DFT results

Q: What does PBEsol give for ZrGe$_{2}$ [#70] (remark: without LO-TO splitting)?
A: The ω$_{max}$(Γ) is 265 cm-1.

Q: What does optB88-vdW give for fluorite-type PtSn$_{2}$ [#225] (+2% biaxial strain in the (111) plane, other dimensions held) (remark: without LO-TO splitting)?
A: The ω$_{max}$(Γ) is 120 cm-1.